{"compound": "ZrMo2N", "space_group": "P4/nmm", "method": "DFT (LDA)", "mean density of states in a window of roughly ±0.2 eV centred on E_F [states/eV per atom]": 0.544}
{"compound": "Ba2Ca2Zn2Bi3As", "space_group": "Cm", "method": "MACE-MPA-0+D3(BJ) (machine-learned potential)", "cell volume per atom [Å3/atom]": 30.6}
{"compound": "Rh2CuSi", "space_group": "P4/mmm", "method": "DFT-PBEsol", "remark": "without LO-TO splitting", "highest Γ-point phonon frequency [1/cm]": 366}
{"compound": "GeSiO3", "space_group": "R-3", "method": "DFT-r2SCAN", "remark": "without LO-TO splitting", "highest Γ-point phonon frequency [1/cm]": 802}